Ba2Pd4Sn3Y (P-4m2) by r2SCAN meta-GGA → mean Bader basin volume (Ba) 26.9 Å³, mean Bader basin volume (Y) 17.7 Å³, mean Bader basin volume (Pd) 25.6 Å³, mean Bader basin volume (Sn) 25.9 Å³
LiCa2InGe2 (Pnma) by r2SCAN meta-GGA → mean Bader basin volume (Li) 3.9 Å³, mean Bader basin volume (Ca) 14.8 Å³, mean Bader basin volume (In) 26.7 Å³, mean Bader basin volume (Ge) 37.2 Å³
H6Na2Si (Fm-3m) by r2SCAN meta-GGA → mean Bader basin volume (Na) 8.9 Å³, mean Bader basin volume (Si) 4.3 Å³, mean Bader basin volume (H) 11.0 Å³
Cl6GeKY (P-31c) by r²SCAN+rVV10 → mean Bader basin volume (K) 21.7 Å³, mean Bader basin volume (Y) 14.0 Å³, mean Bader basin volume (Ge) 16.2 Å³, mean Bader basin volume (Cl) 35.0 Å³